DFT results

| compound | theory | specific grain boundary resistance [fΩ m²] |
|---|---|---|
| S-decorated (20-21) grain boundary of Ru (interstitial site no. 1) | LDA (CP2K, unrelaxed, minimal basis) | 0.4254 |
| Σ17(410) GB of Cu with its spacious and compact Cu sites both vacant | r2SCAN (CP2K, on a learned potential's structure) | 0.271 |
| a Σ5(210) grain boundary in Mo with S in hole 1 | r2SCAN (CP2K, on a learned potential's structure) | 1.235 |
| C-decorated (10-11) grain boundary of Ru (interstitial site no. 2) | LDA (SIESTA, unrelaxed, minimal basis) | 0.3538 |